Calculated properties

When Mg$_3$PdAl$_3$Ge$_2$ (#189) is calculated with PBEsol, the elastic constant C33 is 127.8 GPa, the elastic constant C44 is 42.21 GPa, the Poisson's ratio (Hill average) is 0.277, the longitudinal speed of sound in a polycrystal is 5.682 km/s, the transverse speed of sound in a polycrystal is 3.157 km/s and the elastic Debye temperature is 403.4 K.
We ran SevenNet-l3i5 (machine-learned potential) on a neutral missing Na atom (VNa) in NaCd$_2$GaO$_4$ (#121) (pure-element reservoirs, 40-atom supercell) and found that its formation energy is 3.4 eV.
We ran PBEsol on the (100) surface of Ti$_5$In$_2$Sn (#139) (film thickness 8.3 Å) and found that its density of states within about 0.2 eV of the Fermi level is 1.190 states/eV per atom.
We ran r²SCAN on the (101) surface of Y$_2$Au$_2$Sn (#136) (film thickness 10.7 Å) and found that its surface energy is 1.0 J/m2.
We ran PET-OMat-S (machine-learned potential) on Co incorporated on the Pd sublattice (CoPd) (12-fold site) in La$_3$Pd$_5$Si (#12) (1 of 20 replaced) and found that its substitution energy is 1.5 eV.
When a neutral missing S atom (VS) (site 1 of 3) in TaW$_3$S$_3$Se$_5$ (#6) (24-atom host supercell) is calculated with r²SCAN+D3(BJ), the mean outward shift of the defect site's first shell of neighbours is -0.097 Å and the largest shift of a host atom is 0.154 Å.
We ran r²SCAN on neutral Mo on the W site (MoW) in ordered W$_{0.125}$Mo$_{0.875}$ (#123) (W-rich limit, 32-atom supercell) and found that its formation energy is 0.0 eV.
We ran r²SCAN on the (110) surface of MnNi2Ga3 (P4/mmm) (3.9 Å film) and found that its density of states within about 0.2 eV of the Fermi level is 0.515 states/eV per atom, its spin polarisation near the Fermi level is -20.93 % and its largest spin moment on one atom is 4.121 μB.
We ran r²SCAN on the (100) surface of Mg2HgZn2Se5 (I-4m2) (6.2 Å film) and found that its ionization energy is 5.6 eV.
When a neutral missing Lu atom (VLu) in LuB$_2$C (#55) (pure-element reservoirs, 32-atom supercell) is calculated with PET-OMat-S (machine-learned potential), the formation energy is 4.0 eV.
When a neutral missing Ti atom (Va$_{\mathrm{Ti}}$) (site 3 of 4) in Ti$_9$VSi$_6$ (#149) (32-atom host supercell) is calculated with r²SCAN, the density of states within about 0.4 eV of the Fermi level is 0.657 states/eV per atom.
When ordered Cd$_{0.4}$Hg$_{0.4}$Zn$_{0.2}$S (#8) is calculated with PBEsol+D3, the hole mass (harmonic mean over directions) is 0.192 m_e.